crystal  symmetry  case  theory  remark  result
titanium monosilicide  Pnma, #62  bound I–vacancy pair, with the vacancy on the Ti site,, nearest neighbours of I: 6 Si, 4 Ti, off-lattice Si, with vacancy formation, I from HI → H2 release, extracted Ti to elemental Ti  RPBE on rescaled r2SCAN geometries  not checked against measurements  energy of solution ΔE_sol (ZPE not included) 6.10 eV; solution energy E_sol with r²SCAN ZPE 6.13 eV
amorphous In-Ga oxide (In:Ga = 1:1)  -  O atom (bonded to 2 In and 2 Ga; 2.11 Å from the defect) at an O vacancy (charge +2; the missing O was bonded to 3 In and 1 Ga; nearest metals In at 2.0 Å, In at 2.1 Å, Ga at 2.3 Å, In at 2.5 Å and Ga at 3.3 Å)  r2SCAN  such values missed their lab check; a learned potential made the glass  ¹⁷O quadrupole coupling constant (C_Q) -1.84 MHz; EFG tensor asymmetry 0.74
non-crystalline Ga-Zn oxide of metal composition Ga:Zn = 5:1  -  Ga atom (with a share of the trapped electrons; neighbours O at 1.89, 1.94 and 2.00 Å; nearest metal Ga at 2.41 Å; 2.54 Å from the defect) at interstitial H (charge -1; as a hydroxyl; nearest metals Zn at 2.5 Å, Ga at 2.5 Å, Ga at 2.6 Å, Ga at 2.6 Å and Ga at 2.8 Å)  r2SCAN  not checked against measurements; a learned potential made the glass; metals trap two of the electrons; without the cell's charged background, about 0.2 eV higher per unit of positive charge; with the core hole its sign may differ  initial-state gallium 1s core-electron binding energy minus its mean value in the film without defects 0.31 eV; initial-state contribution to the Ga 1s binding energy shift, referenced to the same atom with no defect present 0.23 eV
bare rutile TiO2(110)  -  ordered monolayer of the thiol C11H25NS (R-SH → RS* + H*, R = 11-aminoundecyl, H* on a surface anion)  optB88-vdW on rev-vdW-DF2 geometries  not checked against measurements; sensitive to the slab's thickness; a small difference, which magnifies errors; at one density or more, protons moved, so the layer isn't quite the equation's product  energy change per molecule added on taking the packing density from 2.61 to 3.49 per nm² (negative if energy is released) -2.2 eV
reaction Hf(NH2)F2* + H* → Hf(NH2)F* + HF* on the Hf/N-terminated HfN(100) surface  -  -  harmonic transition-state theory on rev-vdW-DF2  this method missed its lab check on barriers; freeing the products takes more than this barrier; only an estimate, as no saddle converged; a reactant or product has no intact minimum  lg(kf/s⁻¹) at 200 °C, site-normalised, unit coverages -15.3; lg(kf/s⁻¹) at 300 °C, site-normalised, unit coverages -10.4; lg(kf/s⁻¹) at 400 °C, site-normalised, unit coverages -7.0
one fluorine atom adsorbed on a 1T-phase PtSe2 monolayer  -  -  transition-state theory on rev-vdW-DF2 with r2SCAN+rVV10's prefactor  the same calculation in r2SCAN+rVV10 missed its lab check on barriers  adatom hop rate per path along the easy diffusion direction at 25 °C 9.7e+08 s⁻¹; adatom hop rate per path along the easy diffusion direction at 100 °C 5.6e+09 s⁻¹; adatom hop rate per path along the easy diffusion direction at 250 °C 4.1e+10 s⁻¹; adatom hop rate per path along the easy diffusion direction at 400 °C 1.3e+11 s⁻¹
alpha-quartz SiO2  P3221  Ga on Si's site next to Zr on Si's site, net spin 1 μB at charge 0 and 0 μB at charge -1  HISS  the pair isn't bound at some charges; such barriers missed their lab check, and real ones can be far lower  hole capture barrier from Marcus theory (initial charge state -1) 0.07 eV
gaseous MnCp(C2Me2)(CO)  -  name: (2-butyne)(carbonyl)(cyclopentadienyl)manganese  B2GP-PLYP-D3(BJ)//ωB97X-D3(BJ)  the singlet is spin-contaminated, so the true gap may differ much; a ground state's spin is unsure; spin-contaminated  singlet energy relative to the triplet (without ZPE) -0.58 eV
bound product complex of Cu(acac)2 reacting with SiCl4 in the gas phase to Cu(acac)Cl and SiCl3OC(CH3)(CHC(CH3)(O))  -  doublet; acac: acetylacetonate  ωB97M-V//ωB97X-D3(BJ)  not checked against measurements  ΔH(298 K) relative to separated reactants -25.8 kJ mol⁻¹
V_O–H complex near the interface of Al2O3 with In-terminated InP(001)  -  0.1 Å into the amorphous Al2O3 from interface 1, the upper cation-terminated (001) face of InP against Al2O3  HSE06  one site in one model; includes a wider rearrangement of the stack; a lower structure may be missing; the passivant doesn't stay bonded at the defect; a nearby site is lower; a lower state of another sort isn't counted; not checked against measurements  H BE w.r.t. isolated atom (Fermi level at InP VB maximum, positive = bound) 4.85 eV
reaction of Ga(C2H5)2Cl with HCl to form Ga(C2H5)Cl2 and C2H6 in the gas phase  -  -  PW6B95-D3(BJ)//ωB97X-D3(BJ)  -  H(products) − H(reactants) at 298 K -134.6 kJ mol⁻¹
*HCHO → *CH2 + *O on Mo(110) predosed with fluorine to 10.7 atoms nm⁻²  -  cell cross-section 1.12 nm^2  harmonic transition-state theory on r2SCAN+rVV10//rev-vdW-DF2  the same calculation in rev-vdW-DF2 missed its lab check on clean surfaces' barriers; the layer rearranges into a higher form than its reference, and a lower one may exist; the layer has a lower arrangement that the search missed  log10(k1/s⁻¹), forward step, T = 200 °C 7.8; log10(k1/s⁻¹), forward step, T = 300 °C 8.8; log10(k1/s⁻¹), forward step, T = 400 °C 9.5; log₁₀(k_−1/s⁻¹), reverse step, per site with θ = 1 for each reacting adsorbate, T = 300 °C -6.9